Task: estimate the r2SCAN+rVV10 result for an antiparallel bilayer of H-WTe2 on GaS with its upper layer shifted 5/6 of the cell's long diagonal from AbbA AcA stacking (sites lettered from the bottom, anions in capitals, strained to a common lattice, AbbA BaB is at 1/3) (remark: not checked against measurements).
Answer: energy relative to AbbA BaB stacking 48.27 meV per unit cell, interlayer spacing between the facing atomic planes 3.784 Å and electrostatic potential step (vacuum above minus below) -17.4 mV